Calculations on thermal ALD of Ir on Ir(111) using Ir(acac)(CO)₂ and (CH₃)₃CNH₂ (doses: 10 Pa for 2 s then 100 Pa for 10 s, with 5 s purges, acac: acetylacetonate) with a mean-field microkinetic model on r2SCAN+rVV10//rev-vdW-DF2 (worse than guessing on published processes) (remark: this model missed its lab check; the model has no sink for the precursor's carbon, so any that stays limits growth; unlimited, CVD-like growth from an endless supply of gas, with solid C favoured) yield a net Ir growth per cycle at 400 °C of 0.19 atoms/nm².

With a mean-field microkinetic model on optB88-vdW//rev-vdW-DF2 (worse than guessing on published processes), we obtain for thermal atomic layer deposition of IrSi from sequential IrCl(CO)₃ and Si₂H₆ pulses on the silicon-terminated IrSi(011) surface (lattice parameters b < a < c) (doses: 10 Pa for 2 s then 100 Pa for 10 s, with 5 s purges) (remark: this model missed its lab check; growth from the precursor alone may be false; the model has no sink for the precursor's carbon, so any that stays limits growth; some by-products' volatility is assumed; self-limited growth, off the film's composition) a net Ir growth per cycle at 300 °C of 8.3 atoms/nm² and a net Si growth per cycle at 300 °C of 14 atoms/nm².